Calculated properties

| Formula | Space group | Case | Theory | Remark | Result |
|---|---|---|---|---|---|
| monoclinic zirconium oxide | P2_1/c, monoclinic | Ga-C pair (GaZr–CO), charge +3, on the O site with 3 Zr at 2.05 to 2.16 Å, atom: C with 2 O at 1.28 Å and 1 Ga at 1.92 Å, part of the defect | HSE06 ΔSCF on r²SCAN geometries | such values missed their lab check | core-level C 1s binding-energy shift (relative to interstitial C at charge +4) -3.21 eV |
| manganese cluster containing 3 atoms, supported on tantalum(110) | - | most stable cluster geometry obtained, surface reaction not included | DFT-PBEsol | the same calculation in r2SCAN+rVV10 missed its lab check | binding energy per atom against isolated adatoms (positive if bound) 0.17 eV; energy to detach one atom as an isolated adatom 0.32 eV; binding energy per atom against free atoms (positive if bound) 3.98 eV |
| reactant complex of the gas-phase abstraction Ti(N(CH3)2)2Cl2 + O → Ti(CH3NCH2)(N(CH3)2)Cl2 + OH | - | multiplicity = 3 | PBE0-D3(BJ)//ωB97X-D3(BJ) | not checked against measurements | enthalpy at 298 K relative to the separated reactants -303.1 kJ/mol |
| alpha-cristobalite SiO2 (101) surface carrying 4.9 × 10¹⁴ single silanols/cm² | - | loss peak (mostly the O-H stretch of weakly hydrogen-bonded OH bonded to Si; the higher in wavenumber of 2 such) in the infrared difference spectrum (after less before, reacting groups only, field normal to the surface, 20 cm-1 line width) of the step O-H* + SiMe3Cl → O-SiMe2Cl* + CH4, supercell cross-section 1.6 nm² | r²SCAN+rVV10 | such values missed their lab check in r2SCAN+rVV10; the product may have lower forms | harmonic wavenumber 3773 cm-1 |
| zinc-blende GaP | F-43m | Ti on Ga's site, charge 0, spin 1/2, about D2 symmetry, nucleus: Ga with 4 P at 2.36 Å, 3.87 Å from the atom with the most spin, mean of 4 alike | DD-PBE0 on HSE06 geometries | - | net spin on the atom (in its Voronoi cell) 0.008 electrons |
| C | Fd-3m | Be on C's site next to Mg on C's site, in its lowest form at each charge | DFT-HSE06 | - | relaxation volume (charge 0) 10.4 Å³; slope of the formation energy with tensile biaxial strain in the (001) plane (charge 0) -537 meV/%; slope of the formation energy with tensile strain under uniaxial stress along [110] (charge 0, minimum over orientations) -304 meV/%; slope of the formation energy with tensile strain under uniaxial stress along [110] (charge 0, maximum over orientations) -228 meV/% |
| amorphous ternary oxide containing indium and zinc in a mole ratio of 5 to 1 | - | O atom (bonded to 4 In; 3.46 Å from the defect) at interstitial H (charge +1; as a hydroxyl; nearest metals In at 2.6 Å, In at 2.8 Å, In at 2.9 Å, In at 2.9 Å and In at 3.1 Å) | DFT-r2SCAN | such values missed their lab check; a learned potential made the glass | quadrupole coupling C_Q of ¹⁷O -3.43 MHz; field-gradient asymmetry η 0.84 |
| product complex of the gas-phase protolysis Ti(N(CH3)2)4 + (CH3)3CNH2 → Ti((CH3)3CNH)(N(CH3)2)3 + HN(CH3)2 | - | multiplicity: singlet | r²SCAN-D4//ωB97X-D3(BJ) | not checked against measurements | enthalpy at 298 K relative to the separated reactants -23.5 kJ/mol |
| fluorinated wurtzite ZnO(10-10), with 11.9 F per nm² | - | Cl atom (bonded to 2 Zn of the surface) of reacted BCl3 (split into BCl2 (on O) and Cl (on Zn)), coverage 0.75 per nm² | r²SCAN on r²SCAN+rVV10 geometries | the surface is metastable, as it has a lower form; other products may be lower | Bader charge of Cl (ground state) -0.56 e; Bader charge of Cl (with the core hole, counting its charge) 0.09 e; adsorbate's gain of Bader electrons with the core hole (which overstates the charge transfer) 0.33 |
| amorphous In-Ga oxide (In:Ga = 1:2) | - | In atom (bonded to 7 O; 3.54 Å from the defect) at an O vacancy holding one H (charge -1; as H on metal; the missing O was bonded to 2 Ga; nearest metals Ga at 1.4 Å, Ga at 1.7 Å, Ga at 2.6 Å, In at 2.9 Å and In at 3.5 Å) | LAK on r²SCAN geometries | such values missed their lab check, which had only other elements; a learned potential made the glass; metals trap two of the electrons, and in HSE06 such forms are almost never as stable as charge +1 | quadrupole coupling C_Q of ¹¹⁵In -73 MHz |
| divanadium nitride | P-31m, trigonal | Cr substituting for vanadium (Cr_V), Δμi ≤ 0 and vacancy E_f ≥ 0 as the only bounds on the rich limits, no limits from other compounds | RPBE on r²SCAN geometries | not checked against measurements | solution energy (V-rich, Cr from bulk Cr) 0.92 eV; solution energy (N-rich, Cr from bulk Cr) -0.35 eV |
| Zn2SnO4 (P4122) with Ta at 3.1×10²¹ cm⁻³ on 12.5% of Zn sites | - | dopants: neutral and periodic, site neighbors: 6 O, lattice: undoped r2SCAN, site symmetry: 1, SOC: off | LAK on r²SCAN geometries | not checked against measurements; its carriers are neither clearly free nor bound | calculated mean energy of the lowest majority-spin impurity band in the gap (above the valence band edge) 0.21 eV; calculated bottom of the lowest majority-spin impurity band in the gap (above the valence band edge) 0.07 eV; calculated top of the lowest majority-spin impurity band in the gap (above the valence band edge) 0.33 eV; filling of the lowest majority-spin impurity band in the gap 100 %; share on Ta of the lowest majority-spin impurity band in the gap 1 %; share on Ta's neighbors of the lowest majority-spin impurity band in the gap 9 % |
| diamond-cubic germanium | - | substitutional Au (AuGe), at the measured lattice, charge -2, spin 1/2, about Cs symmetry, nucleus: Ge with 4 Ge at 2.45 to 2.46 Å, 4.05 Å from the atom with the most spin, mean of 2 alike | r²SCAN on HSE06 geometries | sensitive to the k-mesh | net spin on the atom (in its Voronoi cell) 0.032 electrons |
| F-43m ZnTe containing 5.6×10²⁰ cm⁻³ of P_Te defects (3.12% of Te sites) | - | periodically arranged neutral impurities, cell dimensions from r2SCAN+rVV10 for the undoped crystal, no spin-orbit interaction | LAK on r²SCAN geometries | not checked against measurements | Fermi level below the valence band edge (undoped host with as many holes in jellium) 0.161 eV |
| gaseous SeH(CF3) | - | name: hydrido(trifluoromethyl)selenium | binary-encounter-Bethe (BEB) theory on Hartree-Fock orbitals with an ωB97M-V threshold | this method missed its lab check | peak total electron-impact ionization cross section 7.92 Å² |
| BCl3 on the α-Al2O3(0001) facet, hydroxylated with 5.1 terminal and 5.1 bridging OH per nm² | - | not dissociated, surface concentration 0.73E14 cm-2 | HSE06-D3//r²SCAN+rVV10 | not checked against measurements; at best metastable, as a reacted form is lower in r2SCAN+rVV10 | adsorption energy (negative if bound) -1.45 eV |
| atomic H adsorbed on Si-terminated C54-TiSi2(111) precovered with 13.9 H per nm² | - | 1.36 nm² cell | optB88-vdW//rev-vdW-DF2 | the same calculation in rev-vdW-DF2 missed its lab check on clean surfaces; the surface itself rearranges; may include a further rebuilding of the surface | formation energy (against H2(g)) -0.15 eV; change in adsorption energy from the clean surface (positive if weaker) 0.10 eV |
| bare W(110) | - | O atom (bonded to C) of intact adsorbed tricarbonyl(1,3-cyclohexadiene)ruthenium, coverage 0.88 per nm² | PBEsol ΔSCF on r²SCAN+rVV10 geometries | not checked against measurements; partly dissociated, with a bond stretched by over 18%; a charge-transfer final state, so the main line may lie higher | core-level O 1s binding-energy shift (relative to O bonded to C in gaseous Ru(chd)(CO)3, after adding the adsorbate-free surface's work function) -1.73 eV |
| reaction Ru(acac)2(CO)2* → Ru(acac)2(CO)* + CO* on Ru(10-15) precovered with 1.2 acac per nm² | - | 1.69 nm² cell, acac: acetylacetonate | RPBE//rev-vdW-DF2 | any barrier to entering the layer is left out | energy of the transition state relative to the gas-phase reactant 1.72 eV |
| Si-N cleavage reaction in the SiN_x wet etch by aqueous HF (model cluster Si(NHSiH3)F2-NHSiH3) | - | 3 extra explicit H2O, [etchant] = 1 M, associative pathway | PBE0-D3(BJ)/SMD//B3LYP-D4 | this method missed its lab check | Gibbs energy of the fourth transition state relative to the separated reactants (Si-N breaks, 25 °C) 17.0 kJ/mol |
| amorphous In-Zn oxide (In:Zn = 1:5) | - | O atom (bonded to 1 In and 3 Zn; 3.43 Å from the defect) at an O vacancy holding one H (charge +1; as H on metal; the missing O was bonded to 2 In and 1 Zn; nearest metals Zn at 2.0 Å, In at 2.1 Å, In at 2.5 Å, Zn at 2.8 Å and Zn at 3.2 Å) | DFT-r2SCAN | not checked against measurements; a learned potential made the glass; without the cell's charged background, about 0.2 eV higher per unit of positive charge; with the core hole its sign may differ | initial-state O 1s binding-energy shift (relative to its element's mean in the defect-free film) 0.40 eV; initial-state O 1s binding-energy shift (relative to the same atom without the defect) 0.09 eV |
| tantalum mononitride | P-6m2, hexagonal | sulfur trapped by the nitrogen vacancy, S adjacent to 6 Ta and 8 N, including the cost of creating the N vacancy, relative to gas-phase S2 and pure nitrogen | PBEsol on rescaled r²SCAN geometries | not checked against measurements | solution energy (without zero-point energy) 2.01 eV; solution energy (with zero-point energy from r2SCAN) 2.08 eV |
| N(CH3)2 elimination from Al(N(CH3)2)3* to Al(N(CH3)2)2* + N(CH3)2* on Al/Sc-terminated Al3Sc(111) with a Cl precoverage of 6.9 per nm² | - | cell cross-section 2.03 nm^2 | harmonic transition-state theory on r²SCAN+rVV10//rev-vdW-DF2 | the same calculation in rev-vdW-DF2 missed its lab check on clean surfaces' barriers; the layer rearranges into a higher form than its reference, and a lower one may exist; may be too fast, as any rise to the separated fragments isn't counted | log10 of the forward rate constant in s⁻¹ (200 °C) 6.8; log10 of the forward rate constant in s⁻¹ (300 °C) 7.8; log10 of the forward rate constant in s⁻¹ (400 °C) 8.5 |
| titanium monoaluminide | P4/mmm, tetragonal | oxygen atoms inserted at random interstitial positions, 5.9 defects per 100 lattice sites | DFT-PBEsol | - | density 3.95 g/cm³; volume change from the perfect crystal with as many sites (uncertain by 0.5 points or more) 2.2 % |